First-principles data

We ran PBEsol on rescaled r2SCAN geometries on a free-standing 4.91 nm thick (110) film of Mo (space group Im-3m) (22 atomic layers, 300 K, current along [001]) (remark: not checked against measurements) and found that its ballistic conductance per width is 81.3 G₀/nm, its ballistic conductance per cross-sectional area is 1.29 ×10¹⁵ S/m², its ratio to the bulk's ballistic conductance per area is 0.986 and its ratio to the bulk's conductivity (at the same constant relaxation time) is 0.908.

When a free-standing 0.85 nm thick (11-20) film of Al3Ir (space group P63/mmc) (4 atomic layers, 300 K, current along [1-100]) is calculated with DFT (r2SCAN) (remark: not checked against measurements), the ballistic conductance per width (Fermi level shifted by -0.2 eV) is 5.67 G₀/nm, the ballistic conductance per width (Fermi level shifted by -0.1 eV) is 5.48 G₀/nm, the ballistic conductance per width (Fermi level shifted by +0.1 eV) is 4.55 G₀/nm and the ballistic conductance per width (Fermi level shifted by +0.2 eV) is 4.66 G₀/nm.

When a freestanding 4.88 nm (100) film of PtAl (space group P2₁3, #198) (40 atomic planes, Al/Pt-terminated top and bottom, each cut 0.92 Å above the next Al/Pt plane, 300 K, J ∥ higher-σ in-plane <100> axis) is calculated with RPBE on rescaled r2SCAN geometries (remark: not checked against measurements), the ballistic conductance per width is 11.3 G₀/nm, the ballistic conductance per cross-sectional area is 0.177 ×10¹⁵ S/m², the ratio to the bulk's ballistic conductance per area is 0.764 and the ratio to the bulk's conductivity (at the same constant relaxation time) is 0.695.

When a freestanding 0.68 nm (112) film of NbAs (niobium arsenide) (space group I4₁md, #109) ([11̄0] transport at 300 K, asymmetrically terminated film of 6 atomic planes, Nb-terminated top side decorated with ordered F adatoms at an areal density of 3.2 nm⁻²) is calculated with RPBE on rescaled r2SCAN geometries (remark: not checked against measurements; functionals differ widely on its moments; very sensitive to the Fermi level), the ballistic conductance per width (Fermi level shifted by -0.2 eV) is 1.81 G₀/nm, the ballistic conductance per width (Fermi level shifted by -0.1 eV) is 1.57 G₀/nm, the ballistic conductance per width (Fermi level shifted by +0.1 eV) is 2.00 G₀/nm and the ballistic conductance per width (Fermi level shifted by +0.2 eV) is 2.51 G₀/nm.

We ran RPBE on rescaled r2SCAN geometries on a freestanding 0.57 nm (110) film of CuAl₂ (copper dialuminide) (space group I4/mcm, #140) (5-layer slab, Al-terminated on both sides, outermost Al–Al interlayer spacing 1.35 Å before relaxation, ordered H adlayer on the top surface at 4.9 atoms/nm², transport along [11̄1̄] at 300 K) (remark: not checked against measurements) and found that its ballistic conductance per width (Fermi level shifted by +0.2 eV) is 3.80 G₀/nm.

When a free-standing 0.77 nm thick (010) film of RhSi (space group Pnma) (5 atomic layers, 300 K, current along [001]) is calculated with PBEsol + non-self-consistent spin-orbit coupling on rescaled r2SCAN geometries (remark: not checked against measurements; functionals differ widely on its moments), the ballistic conductance per width (Fermi level shifted by -0.2 eV) is 2.17 G₀/nm, the ballistic conductance per width (Fermi level shifted by -0.1 eV) is 2.25 G₀/nm, the ballistic conductance per width (Fermi level shifted by +0.1 eV) is 3.09 G₀/nm and the ballistic conductance per width (Fermi level shifted by +0.2 eV) is 2.84 G₀/nm.

When a freestanding 1.18 nm (110) film of HfSi₂ (hafnium disilicide) (space group Cmcm, #63) (20 atomic planes, both surfaces truncated at the Si plane 0.38 Å above the next Si plane, current in the [11̄0] direction at 300 K) is calculated with DFT (r2SCAN) (remark: not checked against measurements), the ballistic conductance per width (Fermi level shifted by -0.2 eV) is 3.25 G₀/nm, the ballistic conductance per width (Fermi level shifted by -0.1 eV) is 3.15 G₀/nm, the ballistic conductance per width (Fermi level shifted by +0.1 eV) is 3.73 G₀/nm and the ballistic conductance per width (Fermi level shifted by +0.2 eV) is 3.56 G₀/nm.

We ran DFT (r2SCAN) on a freestanding 1.75 nm (001) film of TiSi (titanium monosilicide) (space group Pnma, #62) (28-atomic-layer slab, Si/Ti-terminated on both sides with an as-cut spacing of 1.13 Å to the next Si/Ti layer, transport along [010] at 300 K) (remark: not checked against measurements) and found that its ballistic conductance per width (Fermi level shifted by -0.2 eV) is 7.85 G₀/nm, its ballistic conductance per width (Fermi level shifted by -0.1 eV) is 7.29 G₀/nm, its ballistic conductance per width (Fermi level shifted by +0.1 eV) is 6.09 G₀/nm and its ballistic conductance per width (Fermi level shifted by +0.2 eV) is 6.41 G₀/nm.

We ran RPBE on rescaled r2SCAN geometries on a freestanding 0.83 nm (101) film of Al₃Zr (zirconium trialuminide) (space group I4/mmm, #139) (D0_23 structure, 17-layer slab, both surfaces Al-terminated, cut plane 0.49 Å above the next Al layer, T = 300 K, current along [010]) (remark: not checked against measurements) and found that its ballistic conductance per width is 4.05 G₀/nm, its ballistic conductance per cross-sectional area is 0.375 ×10¹⁵ S/m², its ratio to the bulk's ballistic conductance per area is 0.878 and its ratio to the bulk's conductivity (at the same constant relaxation time) is 0.409.

We ran RPBE on rescaled r2SCAN geometries on a freestanding 0.67 nm (100) film of NbP (niobium phosphide) (space group I4₁md, #109) (4 atomic layers thick, top surface covered by an ordered hydrogen overlayer at 2.6 atoms nm⁻², T = 300 K, current ∥ [001]) (remark: not checked against measurements) and found that its ballistic conductance per width is 2.60 G₀/nm, its ballistic conductance per cross-sectional area is 0.299 ×10¹⁵ S/m², its ratio to the bulk's ballistic conductance per area is 11.3, its ratio to the bulk's conductivity (at the same constant relaxation time) is 11.0 and its ratio to the clean film's ballistic conductance (along the same crystal direction) is 1.09.

When a freestanding 0.43 nm (111) film of IrAl (space group Pm3̄m, #221) (5 atomic planes, both outermost planes Al, [12̄1] transport at 300 K) is calculated with RPBE on rescaled r2SCAN geometries (remark: not checked against measurements), the ballistic conductance per width is 3.39 G₀/nm, the ballistic conductance per cross-sectional area is 0.601 ×10¹⁵ S/m², the ratio to the bulk's ballistic conductance per area is 1.84 and the ratio to the bulk's conductivity (at the same constant relaxation time) is 0.930.

When a freestanding 0.87 nm (110) film of Ru₂Al₃ (space group I4/mmm, #139) (4-layer slab at 300 K, current in the [11̄0] direction) is calculated with RPBE on rescaled r2SCAN geometries (remark: not checked against measurements), the ballistic conductance per width is 5.75 G₀/nm, the ballistic conductance per cross-sectional area is 0.506 ×10¹⁵ S/m², the ratio to the bulk's ballistic conductance per area is 1.01 and the ratio to the bulk's conductivity (at the same constant relaxation time) is 0.683.

When a freestanding 0.57 nm (001) film of TaP (tantalum phosphide) (space group I4₁md, #109) (asymmetric slab of 4 atomic layers, ordered H adlayer (9 atoms/nm²) on the Ta-terminated top surface, 300 K, transport along the higher-conductivity in-plane <100> direction) is calculated with PBEsol + non-self-consistent spin-orbit coupling on rescaled r2SCAN geometries (remark: not checked against measurements; the relaxation wasn't fully converged; functionals differ widely on its moments), the ballistic conductance per width is 4.90 G₀/nm, the ballistic conductance per cross-sectional area is 0.670 ×10¹⁵ S/m², the ratio to the bulk's ballistic conductance per area is 18.8 and the ratio to the bulk's conductivity (at the same constant relaxation time) is 14.6.

We ran RPBE on rescaled r2SCAN geometries on a free-standing 0.62 nm thick (010) film of TiSi2 (space group Fddd) (with a the shortest axis and c the longest, 9 atomic layers, both faces Si-terminated and cut 0.72 Å above the next Ti layer, with 4.9 O atoms/nm² adsorbed in an ordered layer on the top face, 300 K, current along [10-1]) (remark: not checked against measurements; very sensitive to the Fermi level) and found that its ballistic conductance per width (Fermi level shifted by -0.2 eV) is 1.58 G₀/nm, its ballistic conductance per width (Fermi level shifted by -0.1 eV) is 1.25 G₀/nm, its ballistic conductance per width (Fermi level shifted by +0.1 eV) is 2.45 G₀/nm and its ballistic conductance per width (Fermi level shifted by +0.2 eV) is 2.77 G₀/nm.

When a freestanding 0.63 nm (112̄0) film of Pd₂Al₃ (space group P3̄m1, #164) (3-layer slab at 300 K, current in the [0001] direction) is calculated with PBEsol + non-self-consistent spin-orbit coupling on rescaled r2SCAN geometries (remark: not checked against measurements), the ballistic conductance per width is 5.85 G₀/nm, the ballistic conductance per cross-sectional area is 0.719 ×10¹⁵ S/m², the ratio to the bulk's ballistic conductance per area is 1.60 and the ratio to the bulk's conductivity (at the same constant relaxation time) is 1.31.

When a freestanding 1.76 nm (0001) film of NbSi₂ (niobium disilicide) (space group P6₂22, #180) (8-layer slab at 300 K, current in the [101̄0] direction) is calculated with PBEsol on rescaled r2SCAN geometries (remark: not checked against measurements), the ballistic conductance per width is 9.23 G₀/nm, the ballistic conductance per cross-sectional area is 0.409 ×10¹⁵ S/m², the ratio to the bulk's ballistic conductance per area is 1.17 and the ratio to the bulk's conductivity (at the same constant relaxation time) is 0.836.

When a freestanding 1.13 nm (112̄0) film of MoP (molybdenum phosphide) (space group P6̄m2, #187) (7 atomic layers thick, top surface covered by an ordered nitrogen overlayer at 5.6 atoms nm⁻², T = 300 K, current ∥ [11̄00]) is calculated with PBEsol + non-self-consistent spin-orbit coupling on rescaled r2SCAN geometries (remark: not checked against measurements; functionals differ widely on its moments), the ballistic conductance per width is 4.35 G₀/nm, the ballistic conductance per cross-sectional area is 0.300 ×10¹⁵ S/m², the ratio to the bulk's ballistic conductance per area is 0.484, the ratio to the bulk's conductivity (at the same constant relaxation time) is 0.149 and the ratio to the clean film's ballistic conductance (along the same crystal direction) is 1.28.

We ran RPBE on rescaled r2SCAN geometries on a freestanding 1.78 nm (0001) film of Re (rhenium) (space group P6₃/mmc, #194) (8-layer slab at 300 K, current in the [112̄0] direction) (remark: not checked against measurements) and found that its ballistic conductance per width (Fermi level shifted by -0.2 eV) is 31.0 G₀/nm, its ballistic conductance per width (Fermi level shifted by -0.1 eV) is 27.4 G₀/nm, its ballistic conductance per width (Fermi level shifted by +0.1 eV) is 22.3 G₀/nm and its ballistic conductance per width (Fermi level shifted by +0.2 eV) is 22.9 G₀/nm.

When a freestanding 1.1 nm (110) film of Co (cobalt) (space group Fm3̄m, #225) (9-layer slab at 300 K, current in the [001] direction) is calculated with r2SCAN on rescaled PBEsol geometries (remark: not checked against measurements; a lower magnetic state may have been missed), the ballistic conductance per width is 16.7 G₀/nm, the ballistic conductance per cross-sectional area is 1.16 ×10¹⁵ S/m², the ratio to the bulk's ballistic conductance per area is 0.920, the ratio to the bulk's conductivity (at the same constant relaxation time) is 0.751 and the share of the ballistic conductance in the majority spin channel is 42 %.

When a freestanding 1.47 nm (0001) film of Ta₂N (ditantalum nitride) (space group P3̄m1, #164) (9 atomic planes, Ta termination top and bottom, bulk-truncated d_12(Ta–N) = 1.26 Å, 300 K, I ∥ [11̄00]) is calculated with PBEsol on rescaled r2SCAN geometries (remark: not checked against measurements), the ballistic conductance per width (Fermi level shifted by -0.2 eV) is 12.5 G₀/nm, the ballistic conductance per width (Fermi level shifted by -0.1 eV) is 11.4 G₀/nm, the ballistic conductance per width (Fermi level shifted by +0.1 eV) is 9.32 G₀/nm and the ballistic conductance per width (Fermi level shifted by +0.2 eV) is 10.4 G₀/nm.

When a free-standing 0.44 nm thick (110) film of Os2Al3 (space group I4/mmm) (2 atomic layers, 300 K, current along [1-1-1]) is calculated with RPBE on rescaled r2SCAN geometries (remark: not checked against measurements), the ballistic conductance per width (Fermi level shifted by -0.2 eV) is 2.96 G₀/nm, the ballistic conductance per width (Fermi level shifted by -0.1 eV) is 2.91 G₀/nm, the ballistic conductance per width (Fermi level shifted by +0.1 eV) is 1.85 G₀/nm and the ballistic conductance per width (Fermi level shifted by +0.2 eV) is 1.65 G₀/nm.

When a free-standing 0.84 nm thick (100) film of Cu3Al (space group Pmmn) (with the a axis shorter than b, 4 atomic layers, 300 K, current along [001]) is calculated with PBEsol on rescaled r2SCAN geometries (remark: not checked against measurements), the ballistic conductance per width (Fermi level shifted by -0.2 eV) is 9.67 G₀/nm, the ballistic conductance per width (Fermi level shifted by -0.1 eV) is 9.64 G₀/nm, the ballistic conductance per width (Fermi level shifted by +0.1 eV) is 10.5 G₀/nm and the ballistic conductance per width (Fermi level shifted by +0.2 eV) is 10.1 G₀/nm.

When a freestanding 2.95 nm (110) film of WSi₂ (tungsten disilicide) (space group I4/mmm, #139) (13-layer slab at 300 K, current in the [11̄1̄] direction) is calculated with RPBE on rescaled r2SCAN geometries (remark: not checked against measurements), the ballistic conductance per width is 9.63 G₀/nm, the ballistic conductance per cross-sectional area is 0.250 ×10¹⁵ S/m², the ratio to the bulk's ballistic conductance per area is 1.57 and the ratio to the bulk's conductivity (at the same constant relaxation time) is 0.844.

We ran PBEsol on rescaled r2SCAN geometries on a freestanding 0.65 nm (0001) film of Os (osmium) (space group P6₃/mmc, #194) (3 atomic layers thick, top surface covered by an ordered chlorine overlayer at 7.7 atoms nm⁻², T = 300 K, current ∥ [11̄00]) (remark: not checked against measurements; the adsorbed atoms are so close that they probably repel and overlap) and found that its ballistic conductance per width is 10.4 G₀/nm, its ballistic conductance per cross-sectional area is 1.25 ×10¹⁵ S/m², its ratio to the bulk's ballistic conductance per area is 1.10, its ratio to the bulk's conductivity (at the same constant relaxation time) is 0.908 and its ratio to the clean film's ballistic conductance (along the same crystal direction) is 0.848.

When a freestanding 0.85 nm (110) film of AuAl₂ (purple plague) (space group Fm3̄m, #225) (4-layer slab at 300 K, current in the [001] direction) is calculated with PBEsol + non-self-consistent spin-orbit coupling on rescaled r2SCAN geometries (remark: not checked against measurements), the ballistic conductance per width is 6.69 G₀/nm, the ballistic conductance per cross-sectional area is 0.611 ×10¹⁵ S/m², the ratio to the bulk's ballistic conductance per area is 0.924 and the ratio to the bulk's conductivity (at the same constant relaxation time) is 0.543.

When a freestanding 0.92 nm (100) film of Mo₃Si (trimolybdenum silicide) (space group Pm3̄n, #223) (7-layer slab, Mo/Si-terminated on both sides, transport along the lower-conductivity in-plane <100> direction at 300 K) is calculated with PBEsol on rescaled r2SCAN geometries (remark: not checked against measurements), the ballistic conductance per width (Fermi level shifted by -0.2 eV) is 6.88 G₀/nm, the ballistic conductance per width (Fermi level shifted by -0.1 eV) is 8.03 G₀/nm, the ballistic conductance per width (Fermi level shifted by +0.1 eV) is 8.71 G₀/nm and the ballistic conductance per width (Fermi level shifted by +0.2 eV) is 8.41 G₀/nm.

When a freestanding 5.12 nm (111) film of Ir (iridium) (space group Fm3̄m, #225) (23-layer slab at 300 K, current in the [12̄1] direction) is calculated with DFT (r2SCAN) (remark: not checked against measurements), the ballistic conductance per width (Fermi level shifted by -0.2 eV) is 112 G₀/nm, the ballistic conductance per width (Fermi level shifted by -0.1 eV) is 109 G₀/nm, the ballistic conductance per width (Fermi level shifted by +0.1 eV) is 109 G₀/nm and the ballistic conductance per width (Fermi level shifted by +0.2 eV) is 108 G₀/nm.

We ran PBEsol on rescaled r2SCAN geometries on a freestanding 1.48 nm (0001) film of VSi₂ (vanadium disilicide) (space group P6₂22, #180) (7-layer slab at 300 K, current in the [112̄0] direction) (remark: not checked against measurements) and found that its ballistic conductance per width is 7.10 G₀/nm, its ballistic conductance per cross-sectional area is 0.373 ×10¹⁵ S/m², its ratio to the bulk's ballistic conductance per area is 0.867, its ratio to the bulk's conductivity (at the same constant relaxation time) is 0.834 and its share of the ballistic conductance in the majority spin channel is 48 %.